Calculated properties

otherwise hydrogen-terminated 4H-SiC(11-20) surface, reaction SiCl2(g) + CH3* → CH2(SiHCl2)* (insertion in a surface bond) at a surface Si atom, H adsorbed on a neighboring C atom, simulation cell of 1.07 nm² | transition-state theory on HSE06-D3(BJ)//r²SCAN+rVV10 with a ωB97M-V cluster correction (remark: not checked against measurements; a higher saddle may lie on the way) | log10(r/s⁻¹) per free site from the gas at 1 Torr and 1100 °C -4.7 | log10(r/s⁻¹) per free site from the gas at 1 Torr and 1350 °C -3.6 | log10(r/s⁻¹) per free site from the gas at 1 Torr and 1600 °C -2.7 | log10 of the rate constant (s⁻¹) for reaction from the adsorbed state at 1100 °C 4.0 | log10 of the rate constant (s⁻¹) for reaction from the adsorbed state at 1350 °C 5.4 | log10 of the rate constant (s⁻¹) for reaction from the adsorbed state at 1600 °C 6.4
H-covered Si(110) surface, apart from the reacting sites, reaction Si2H6(g) → SiH3* + SiH3* (dissociative adsorption) at two top atoms that face each other across a trough (bare Si and bare Si), 1.25 nm² simulation cell | transition-state theory on r²SCAN+rVV10 (remark: this method missed its lab check on barriers; a barrierless path may exist) | log10(rate/s⁻¹) per free site from the gas at 1 Torr, 400 °C 0.3 | log10(rate/s⁻¹) per free site from the gas at 1 Torr, 600 °C 0.9 | log10(rate/s⁻¹) per free site from the gas at 1 Torr, 800 °C 1.3 | log10(rate/s⁻¹) per free site from the gas at 1 Torr, 1000 °C 1.6 | log10 of the rate constant in s⁻¹ from the adsorbed state at 400 °C 7.9 | log10 of the rate constant in s⁻¹ from the adsorbed state at 600 °C 8.7
α-cristobalite SiO2(101) with 4.9 single silanols per nm², reaction O-Ta(NMe2)2(OH)2* + H2O → O-Ta(NMe2)(OH)3* + HNMe2 (co-reactant's ligand exchange; following O-H* + Ta(NMe2)5 → O-Ta(NMe2)4* + HNMe2 and then O-Ta(NMe2)4* + H2O → O-Ta(NMe2)3(OH)* + HNMe2 and then O-Ta(NMe2)3(OH)* + H2O → O-Ta(NMe2)2(OH)2* + HNMe2; the grafted Ta is bonded to one O and one OH of the surface), 1.63 nm² cell | transition-state theory on rev-vdW-DF2//r²SCAN+rVV10 (remark: r2SCAN+rVV10 missed its lab check on barriers; the products lie above the transition state) | log10(r/s⁻¹) per free site from the gas at 1 Torr and 300 °C 4.7 | log10(r/s⁻¹) per free site from the gas at 1 Torr and 400 °C 4.2 | log10 of the rate constant (s⁻¹) for reaction from the adsorbed state at 100 °C 8.3 | log10 of the rate constant (s⁻¹) for reaction from the adsorbed state at 200 °C 9.2 | log10 of the rate constant (s⁻¹) for reaction from the adsorbed state at 300 °C 9.7 | log10 of the rate constant (s⁻¹) for reaction from the adsorbed state at 400 °C 10.1
Ge(001)-(2×1):H surface, apart from the reacting sites, reaction SbH3(g) → SbH2* + H* (dissociative adsorption; SbH2 goes to the Sn atom and H to the Ge atom) at the two atoms of one dimer (bare Ge and bare Sn), 2.56 nm² simulation cell | transition-state theory on r²SCAN+rVV10 (remark: this method missed its lab check on barriers; one fragment hasn't reached its own site) | log10(rate/s⁻¹) per free site from the gas at 1 Torr, 300 °C 4.5 | log10(rate/s⁻¹) per free site from the gas at 1 Torr, 400 °C 4.2 | log10(rate/s⁻¹) per free site from the gas at 1 Torr, 500 °C 4.0 | log10 of the rate constant in s⁻¹ from the adsorbed state at 300 °C 8.5 | log10 of the rate constant in s⁻¹ from the adsorbed state at 400 °C 9.0 | log10 of the rate constant in s⁻¹ from the adsorbed state at 500 °C 9.4
(0001) LaF3 surface, ligand transfer F* + HI → I* + HF, which hands I to a top La atom (originally bonded to 9 F), in-plane supercell area: 1.33 nm2 | transition-state theory on rev-vdW-DF2//r²SCAN+rVV10 (remark: r2SCAN+rVV10 missed its lab check on barriers; a higher saddle may lie on the way; a lower path may exist; other bonds change too; the products lie above the transition state; the saddle may be that of another motion) | log10(rate/s⁻¹) per free site, from the gas at 1 Torr and 150 °C 3.4 | log10(rate/s⁻¹) per free site, from the gas at 1 Torr and 250 °C 3.2 | log10(rate/s⁻¹) per free site, from the gas at 1 Torr and 350 °C 3.0 | log10 of the rate constant (s⁻¹) from the adsorbed state at 150 °C 11.0 | log10 of the rate constant (s⁻¹) from the adsorbed state at 250 °C 11.3 | log10 of the rate constant (s⁻¹) from the adsorbed state at 350 °C 11.4
bare InP(110), etch step SOCl2(g) → 2 Cl (each on 1 In) + SO (on 1 In and 1 P) (SOCl2 breaking its S-Cl bond), 1.47 nm² cell | transition-state theory on r²SCAN+rVV10 (remark: not checked against measurements; a lower path may exist) | log10(rate/s⁻¹) per free site, from the gas at 1 Torr and 600 °C 4.2 | log10 of the rate constant (s⁻¹) from the adsorbed state at 25 °C 11.3 | log10 of the rate constant (s⁻¹) from the adsorbed state at 250 °C 11.9 | log10 of the rate constant (s⁻¹) from the adsorbed state at 600 °C 12.2
hydroxylated (010) surface of β-Ga2O3 with terminal and bridging OH densities of 5.8 and 5.8 nm⁻², respectively, reaction OH* + N2H4 → NHNH2* + H2O (surface group's replacement), 1.37 nm² simulation cell | transition-state theory on ωB97M-V//r²SCAN+rVV10 (remark: not checked against measurements; the barrier may be largely the molecule's release from another site; the products lie above the transition state) | log10(rate/s⁻¹) per free site from the gas at 1 Torr, 400 °C 2.6 | log10 of the rate constant in s⁻¹ from the adsorbed state at 100 °C -2.4 | log10 of the rate constant in s⁻¹ from the adsorbed state at 200 °C 0.7 | log10 of the rate constant in s⁻¹ from the adsorbed state at 300 °C 2.8 | log10 of the rate constant in s⁻¹ from the adsorbed state at 400 °C 4.3
clean (110) facet of rutile-structured TiO2, ligand transfer O* + SiF4 → O-SiF3* + F*, which hands F to a top Ti atom (originally bonded to 5 O), in-plane supercell area: 1.15 nm2 | transition-state theory on HSE06-D3(BJ)//r²SCAN+rVV10 (remark: not checked against measurements; sensitive to the slab's thickness) | log10(rate/s⁻¹) per free site, from the gas at 1 Torr and 150 °C 4.1 | log10(rate/s⁻¹) per free site, from the gas at 1 Torr and 250 °C 3.6 | log10(rate/s⁻¹) per free site, from the gas at 1 Torr and 350 °C 3.3 | log10 of the rate constant (s⁻¹) from the adsorbed state at 150 °C 7.8 | log10 of the rate constant (s⁻¹) from the adsorbed state at 250 °C 8.6 | log10 of the rate constant (s⁻¹) from the adsorbed state at 350 °C 9.1
clean InN(0001)-(2×2) with In adatoms, reaction HCl(g) → Cl* + H* (dissociative adsorption; Cl goes to the In adatom and H to the In rest atom) at an adatom and the nearest rest atom (bare In and bare In), 1.30 nm² simulation cell | transition-state theory on RPBE//r²SCAN+rVV10 (remark: r2SCAN+rVV10 missed its lab check on barriers; a barrierless path may exist; its electronic state is in doubt; the path was followed in a higher electronic state) | log10(rate/s⁻¹) per free site from the gas at 1 Torr, 400 °C 1.9 | log10(rate/s⁻¹) per free site from the gas at 1 Torr, 550 °C 2.2 | log10(rate/s⁻¹) per free site from the gas at 1 Torr, 700 °C 2.3
H-covered GaP(001)-2×2, reaction Si2H6(g) + H* → SiH3* + SiH4(g) (exchange with a surface group; the molecule's Si atom bonds to the surface group's H atom, and the rest of the molecule stays on the surface) at a surface P atom, one H on each dimer, 1.18 nm² cell | transition-state theory on HSE06-D3(BJ)//r²SCAN+rVV10 (remark: not checked against measurements) | log10(r/s⁻¹) per free site from the gas at 1 Torr and 400 °C -6.0 | log10(r/s⁻¹) per free site from the gas at 1 Torr and 550 °C -4.3 | log10(r/s⁻¹) per free site from the gas at 1 Torr and 700 °C -3.1 | log10 of the rate constant (s⁻¹) for reaction from the adsorbed state at 400 °C -0.4 | log10 of the rate constant (s⁻¹) for reaction from the adsorbed state at 550 °C 2.1 | log10 of the rate constant (s⁻¹) for reaction from the adsorbed state at 700 °C 3.8
NH2/NH-terminated β-Si3N4(0001) (6.0 and 6.0 nm⁻², respectively), reaction N-SiF3* + NH3 → N-SiF2(NH2)* + HF (co-reactant's ligand exchange; following N-H* + SiF4 → N-SiF3* + HF; the grafted Si is bonded to one NH of the surface), computational cell spanning 1.50 nm^2 | transition-state theory on r²SCAN+rVV10 (remark: this method missed its lab check on barriers; the products lie above the transition state) | log10(r/s⁻¹) per free site from the gas at 1 Torr and 100 °C -2.7 | log10(r/s⁻¹) per free site from the gas at 1 Torr and 200 °C -1.9 | log10(r/s⁻¹) per free site from the gas at 1 Torr and 300 °C -1.3 | log10(r/s⁻¹) per free site from the gas at 1 Torr and 400 °C -0.9 | log10 of the rate constant (s⁻¹) for reaction from the adsorbed state at 100 °C 3.1 | log10 of the rate constant (s⁻¹) for reaction from the adsorbed state at 200 °C 5.2
bare (001) face of tetragonal-phase SrTiO3, terminated by a SrO plane, etch step CF4(g) → CF3 (on 1 O and 1 Sr) + F (on 4 Sr and 1 Ti), with the surface's Ti-O, Sr-O and Sr-O parted (CF4 breaking its C-F bond), in-plane supercell area: 1.21 nm2 | transition-state theory on HSE06-D3(BJ)//r²SCAN+rVV10 (remark: not checked against measurements) | log10(rate/s⁻¹) per free site, from the gas at 1 Torr and 25 °C -23.5 | log10(rate/s⁻¹) per free site, from the gas at 1 Torr and 250 °C -12.4 | log10(rate/s⁻¹) per free site, from the gas at 1 Torr and 600 °C -6.2 | log10 of the rate constant (s⁻¹) from the adsorbed state at 25 °C -17.1 | log10 of the rate constant (s⁻¹) from the adsorbed state at 250 °C -4.6 | log10 of the rate constant (s⁻¹) from the adsorbed state at 600 °C 2.2
hydroxylated bixbyite Y2O3(111) with 3.1×10¹⁴ cm⁻² bridging OH groups, reaction O-Y(C5H5)2* + H2O → O-Y(C5H5)(OH)* + CpH (co-reactant's ligand exchange; following O-H* + YCp3 → O-Y(C5H5)2* + CpH; the grafted Y is bonded to one O and one OH of the surface), 1.94 nm² simulation cell | transition-state theory on rev-vdW-DF2//r²SCAN+rVV10 (remark: r2SCAN+rVV10 missed its lab check on barriers; the barrier may be largely the molecule's release from another site) | log10(rate/s⁻¹) per free site from the gas at 1 Torr, 200 °C 2.8 | log10(rate/s⁻¹) per free site from the gas at 1 Torr, 300 °C 2.8 | log10(rate/s⁻¹) per free site from the gas at 1 Torr, 400 °C 2.8 | log10 of the rate constant in s⁻¹ from the adsorbed state at 100 °C 0.3 | log10 of the rate constant in s⁻¹ from the adsorbed state at 200 °C 3.0 | log10 of the rate constant in s⁻¹ from the adsorbed state at 300 °C 4.7
fluorinated α-Al2O3(0001), with 15.3 F per nm², ligand transfer F* + AlH(CH3)2 → H* + AlF(CH3)2, which hands H to a top Al atom (originally bonded to 3 O and 3 F), 1.37 nm² cell | transition-state theory on rev-vdW-DF2//r²SCAN+rVV10 (remark: r2SCAN+rVV10 missed its lab check on barriers; a lower path may exist) | log10(rate/s⁻¹) per free site, from the gas at 1 Torr and 150 °C -16.5 | log10(rate/s⁻¹) per free site, from the gas at 1 Torr and 250 °C -13.2 | log10(rate/s⁻¹) per free site, from the gas at 1 Torr and 350 °C -10.9 | log10 of the rate constant (s⁻¹) from the adsorbed state at 150 °C -7.7 | log10 of the rate constant (s⁻¹) from the adsorbed state at 250 °C -3.9 | log10 of the rate constant (s⁻¹) from the adsorbed state at 350 °C -1.3
(2×1)-reconstructed diamond(100) surface, each dimer carbon bonded to a single H, etch step (*C)2(*CH)CH + H2O(g) → (*C)2CH(OH) + *CH2 (H2O breaking the C-C dimer bond), lateral cell size: 1.01 nm² | transition-state theory on RPBE//r²SCAN+rVV10 (remark: r2SCAN+rVV10 missed its lab check on barriers; the saddle may be that of another motion) | log10(r/s⁻¹) for barrier crossing per vacant site from the gas at 1 Torr and 25 °C -57.1 | log10(r/s⁻¹) for barrier crossing per vacant site from the gas at 1 Torr and 250 °C -30.8 | log10(r/s⁻¹) for barrier crossing per vacant site from the gas at 1 Torr and 600 °C -16.6
Si0.5Ge0.5(100)-(2×1), with one F on each dimer atom, etch step (*Ge)(*Si)(*SiF)GeF + HF(g) → (*Si)(*SiF)GeF2 + *GeH (HF breaking the Ge-Ge back bond), at the Ge that starts bonded to F at 1.75, Si at 2.40, Si at 2.47 and Ge at 2.43 Å, whose 2.43 Å bond breaks, 1.22 nm² cell | transition-state theory on HSE06-D3(BJ)//r²SCAN+rVV10 with a ωB97M-V cluster correction (remark: r2SCAN+rVV10 missed its lab check on barriers; one random arrangement of the alloy) | log10(r/s⁻¹) for barrier crossing per vacant site from the gas at 1 Torr and 25 °C -20.6 | log10(r/s⁻¹) for barrier crossing per vacant site from the gas at 1 Torr and 250 °C -10.5 | log10(r/s⁻¹) for barrier crossing per vacant site from the gas at 1 Torr and 600 °C -5.0 | log10 of the rate constant in s⁻¹ for reaction from the adsorbed state at 25 °C -18.4 | log10 of the rate constant in s⁻¹ for reaction from the adsorbed state at 250 °C -5.1 | log10 of the rate constant in s⁻¹ for reaction from the adsorbed state at 600 °C 1.9
hydroxylated m-HfO2(-111) (2.3 terminal OH nm⁻², 2.3 bridging OH nm⁻²), reaction O-ZrCl3* + H2O → O-ZrCl2(OH)* + HCl (co-reactant's ligand exchange; following O-H* + ZrCl4 → O-ZrCl3* + HCl; the grafted Zr is bonded to two O and one OH of the surface), computational cell spanning 1.31 nm^2 | transition-state theory on rev-vdW-DF2//r²SCAN+rVV10 (remark: r2SCAN+rVV10 missed its lab check on barriers; a higher saddle may lie on the way; the barrier may be largely the molecule's release from another site; the products lie above the transition state) | log10(r/s⁻¹) per free site from the gas at 1 Torr and 300 °C 1.3 | log10(r/s⁻¹) per free site from the gas at 1 Torr and 400 °C 1.6 | log10 of the rate constant (s⁻¹) for reaction from the adsorbed state at 100 °C -5.3 | log10 of the rate constant (s⁻¹) for reaction from the adsorbed state at 200 °C -1.3 | log10 of the rate constant (s⁻¹) for reaction from the adsorbed state at 300 °C 1.4 | log10 of the rate constant (s⁻¹) for reaction from the adsorbed state at 400 °C 3.2
GaF3(01-12) at its fivefold site, ligand transfer F* + SOCl2 → Cl* + SOFCl, which hands Cl to a top Ga atom (originally bonded to 5 F), in-plane supercell area: 2.01 nm2 | transition-state theory on r²SCAN+rVV10 (remark: this method missed its lab check on barriers; the barrier may be largely the molecule's release from another site; the products lie above the transition state) | log10(rate/s⁻¹) per free site, from the gas at 1 Torr and 350 °C 3.5 | log10 of the rate constant (s⁻¹) from the adsorbed state at 150 °C 1.7 | log10 of the rate constant (s⁻¹) from the adsorbed state at 250 °C 3.8 | log10 of the rate constant (s⁻¹) from the adsorbed state at 350 °C 5.2
H-covered AlN(000-1), reaction GaCH3(g) + H* → GaH(CH3)* (insertion in a surface bond) at a surface N atom, H on three top atoms in four, 1.00 nm² cell | transition-state theory on r²SCAN+rVV10 (remark: not checked against measurements) | log10(rate/s⁻¹) per free site from the gas at 1 Torr, 1100 °C 3.4 | log10(rate/s⁻¹) per free site from the gas at 1 Torr, 1350 °C 3.3 | log10(rate/s⁻¹) per free site from the gas at 1 Torr, 1600 °C 3.3 | log10 of the rate constant in s⁻¹ from the adsorbed state at 1100 °C 9.6 | log10 of the rate constant in s⁻¹ from the adsorbed state at 1350 °C 10.2 | log10 of the rate constant in s⁻¹ from the adsorbed state at 1600 °C 10.6
monolayer MoSe2, etch step ClF3(g) → ClF2 (near the surface, with no covalent bond to it) + F (on 1 Se), where the ClF2 is held as an anion (ClF3 breaking its Cl-F bond), lateral cell size: 1.51 nm² | transition-state theory on HSE06-D3(BJ)//r²SCAN+rVV10 (remark: not checked against measurements) | log10(r/s⁻¹) for barrier crossing per vacant site from the gas at 1 Torr and 25 °C 0.2 | log10(r/s⁻¹) for barrier crossing per vacant site from the gas at 1 Torr and 250 °C 1.1 | log10(r/s⁻¹) for barrier crossing per vacant site from the gas at 1 Torr and 600 °C 1.8 | log10 of the rate constant in s⁻¹ for reaction from the adsorbed state at 25 °C 6.0 | log10 of the rate constant in s⁻¹ for reaction from the adsorbed state at 250 °C 8.9 | log10 of the rate constant in s⁻¹ for reaction from the adsorbed state at 600 °C 10.5
β-ZrF4 (100) surface, ligand transfer F* + SOCl2 → Cl* + SOFCl, which hands Cl to a top Zr atom (originally bonded to 6 F), in-plane supercell area: 1.54 nm2 | transition-state theory on rev-vdW-DF2//r²SCAN+rVV10 (remark: r2SCAN+rVV10 missed its lab check on barriers; a higher saddle may lie on the way; a lower path may exist) | log10(rate/s⁻¹) per free site, from the gas at 1 Torr and 150 °C -3.4 | log10(rate/s⁻¹) per free site, from the gas at 1 Torr and 250 °C -2.7 | log10(rate/s⁻¹) per free site, from the gas at 1 Torr and 350 °C -2.2 | log10 of the rate constant (s⁻¹) from the adsorbed state at 150 °C 1.1 | log10 of the rate constant (s⁻¹) from the adsorbed state at 250 °C 3.3 | log10 of the rate constant (s⁻¹) from the adsorbed state at 350 °C 4.9
otherwise unpassivated GaAs(110) surface, reaction AsH3(g) + CH3* → AsH2* + CH4(g) (exchange with a surface group; the molecule's H atom bonds to the surface group's C atom, and the rest of the molecule stays on the surface) at a surface Ga atom, adjacent As-H group, surface supercell of 1.35 nm² | transition-state theory on HSE06-D3(BJ)//r²SCAN+rVV10 (remark: not checked against measurements) | log10(rate/s⁻¹) per free site from the gas at 1 Torr, 400 °C 0.3 | log10(rate/s⁻¹) per free site from the gas at 1 Torr, 550 °C 0.6 | log10(rate/s⁻¹) per free site from the gas at 1 Torr, 700 °C 0.8 | log10 of the rate constant in s⁻¹ from the adsorbed state at 400 °C 4.1 | log10 of the rate constant in s⁻¹ from the adsorbed state at 550 °C 5.5 | log10 of the rate constant in s⁻¹ from the adsorbed state at 700 °C 6.4
clean platinum (111) surface, reaction O2 → O* + O* (dissociative adsorption), 1.07 nm² simulation cell | transition-state theory on rev-vdW-DF2//r²SCAN+rVV10 (remark: r2SCAN+rVV10 missed its lab check on barriers; its electronic state is in doubt) | log10(rate/s⁻¹) per free site from the gas at 1 Torr, 400 °C 4.7 | log10 of the rate constant in s⁻¹ from the adsorbed state at 100 °C 8.7 | log10 of the rate constant in s⁻¹ from the adsorbed state at 200 °C 9.7 | log10 of the rate constant in s⁻¹ from the adsorbed state at 300 °C 10.4 | log10 of the rate constant in s⁻¹ from the adsorbed state at 400 °C 10.9
GaN(10-10) clean surface, reaction N2H4(g) → NH2* + NH2* (dissociative adsorption; NH2 goes to the Ga atom and NH2 to the N atom) at two top atoms that face each other across a trough (bare Ga and bare N), 1.32 nm² simulation cell | transition-state theory on HSE06-D3(BJ)//r²SCAN+rVV10 (remark: r2SCAN+rVV10 missed its lab check on barriers) | log10(rate/s⁻¹) per free site from the gas at 1 Torr, 700 °C -1.4 | log10(rate/s⁻¹) per free site from the gas at 1 Torr, 900 °C -0.7 | log10(rate/s⁻¹) per free site from the gas at 1 Torr, 1100 °C -0.2 | log10 of the rate constant in s⁻¹ from the adsorbed state at 700 °C 0.4 | log10 of the rate constant in s⁻¹ from the adsorbed state at 900 °C 2.9 | log10 of the rate constant in s⁻¹ from the adsorbed state at 1100 °C 4.6
germanium (100) surface in the 2×1 reconstruction with one hydrogen atom at each end of every dimer, etch step (*Ge)2(*GeH)Ge• + HCl(g) → (*Ge)2(*GeH)GeCl + H(g) (the dangling bond taking Cl from HCl), lateral cell size: 1.28 nm² | transition-state theory on r²SCAN+rVV10 (remark: this method missed its lab check on barriers; semilocal DFT tends to lower or remove radicals' barriers) | log10(r/s⁻¹) for barrier crossing per vacant site from the gas at 1 Torr and 25 °C -7.7 | log10(r/s⁻¹) for barrier crossing per vacant site from the gas at 1 Torr and 250 °C -2.5 | log10(r/s⁻¹) for barrier crossing per vacant site from the gas at 1 Torr and 600 °C 0.4 | log10 of the rate constant in s⁻¹ for reaction from the adsorbed state at 25 °C -2.3 | log10 of the rate constant in s⁻¹ for reaction from the adsorbed state at 250 °C 4.3
GaSb(110) clean surface, reaction Bi(CH3)3(g) → Bi(CH3)2* + CH3* (dissociative adsorption; Bi(CH3)2 goes to the Sb atom and CH3 to the Ga atom) at two bonded surface atoms (bare Ga and bare Sb), 1.58 nm² simulation cell | transition-state theory on rev-vdW-DF2//r²SCAN+rVV10 (remark: r2SCAN+rVV10 missed its lab check on barriers; a higher saddle may lie on the way) | log10(rate/s⁻¹) per free site from the gas at 1 Torr, 400 °C -3.5 | log10(rate/s⁻¹) per free site from the gas at 1 Torr, 550 °C -2.5 | log10(rate/s⁻¹) per free site from the gas at 1 Torr, 700 °C -1.9 | log10 of the rate constant in s⁻¹ from the adsorbed state at 400 °C 4.1 | log10 of the rate constant in s⁻¹ from the adsorbed state at 550 °C 5.7 | log10 of the rate constant in s⁻¹ from the adsorbed state at 700 °C 6.9
clean gold (111) surface, reaction N2H4 → NHNH2* + H* (dissociative adsorption), 1.16 nm² simulation cell | transition-state theory on rev-vdW-DF2//r²SCAN+rVV10 (remark: r2SCAN+rVV10 missed its lab check on barriers) | log10(rate/s⁻¹) per free site from the gas at 1 Torr, 100 °C -6.7 | log10(rate/s⁻¹) per free site from the gas at 1 Torr, 200 °C -4.7 | log10(rate/s⁻¹) per free site from the gas at 1 Torr, 300 °C -3.3 | log10(rate/s⁻¹) per free site from the gas at 1 Torr, 400 °C -2.3 | log10 of the rate constant in s⁻¹ from the adsorbed state at 100 °C -5.2 | log10 of the rate constant in s⁻¹ from the adsorbed state at 200 °C -1.3
amorphous InGaZnO4 surface with an OH density of 6.9 nm⁻², reaction O-SiHCl2* + H2O → O-SiHCl(OH)* + HCl (co-reactant's ligand exchange; following O-H* + SiHCl3 → O-SiHCl2* + HCl; the grafted Si is bonded to one O of the surface), 1.16 nm² simulation cell | transition-state theory on ωB97M-V//r²SCAN+rVV10 (remark: r2SCAN+rVV10 missed its lab check on barriers; a higher saddle may lie on the way; a lower path may exist; one patch of a glass that a learned potential made) | log10(rate/s⁻¹) per free site from the gas at 1 Torr, 100 °C -4.8 | log10(rate/s⁻¹) per free site from the gas at 1 Torr, 200 °C -3.6 | log10(rate/s⁻¹) per free site from the gas at 1 Torr, 300 °C -2.8 | log10(rate/s⁻¹) per free site from the gas at 1 Torr, 400 °C -2.2 | log10 of the rate constant in s⁻¹ from the adsorbed state at 100 °C -2.3 | log10 of the rate constant in s⁻¹ from the adsorbed state at 200 °C 0.7